Simulation summary

Task: estimate the r2SCAN+rVV10 result for Al5Pt2Ta in I4/mmm.
Answer: average DOS within approximately ±0.2 eV of the Fermi level 0.285 states/eV per atom

Task: estimate the DFT-HSE06 result for AgCo4Ru5 in P4/mmm (+2% uniaxial strain along [100], other dimensions held).
Answer: average DOS within approximately ±0.2 eV of the Fermi level 0.420 states/eV per atom, degree of spin polarisation around E_F -15.00 % and largest single-site spin moment (m_max) 2.210 μB

Q: What does DFT-PBEsol give for Fe2Si2Th in I4/mmm (-1.2% uniaxial strain along [100])?
A: The average DOS within approximately ±0.2 eV of the Fermi level is 0.643 states/eV per atom, the strain energy per atom is 1.275 meV per atom and the uniaxial stress (tension positive) is -2.260 GPa.

Task: estimate the DFT (LDA) result for N3NbTaV in P3m1 (at 12 GPa).
Answer: average DOS within approximately ±0.2 eV of the Fermi level 0.580 states/eV per atom

Task: estimate the WC result for Ag2NiAl4 in R-3m.
Answer: average DOS within approximately ±0.2 eV of the Fermi level 0.283 states/eV per atom

Task: estimate the DFT-r2SCAN result for Al2Cu2PtRu in Fmm2.
Answer: average DOS within approximately ±0.2 eV of the Fermi level 0.484 states/eV per atom

Task: estimate the LAK result for Mg4CoCu3 in P4/mmm.
Answer: average DOS within approximately ±0.2 eV of the Fermi level 0.345 states/eV per atom, degree of spin polarisation around E_F -11.54 % and largest single-site spin moment (m_max) 1.707 μB

Task: estimate the TPSS result for Al5NAs2Sb2 in Cm.
Answer: average DOS within approximately ±0.2 eV of the Fermi level 0.077 states/eV per atom